Simulation summary

Compound  Method  Remark  Δz of Cu above the outermost atomic plane (q = +1) [Å]  Bader charge of the Cu atom in charge state +1 [e]  Total spin magnetization for charge state 0 [μ_B]  Shortest Cu–S interatomic distance at charge 0 [Å]  Δz of Cu above the outermost atomic plane (q = 0) [Å]  Bader charge of the Cu atom in charge state 0 [e]
Cu atom adsorbed on the surface of a freestanding 1T-SnS2 monolayer  DFT-HSE06  such sites, shapes and spins missed their lab check  0.43  0.46  1  2.26  0.29  0.44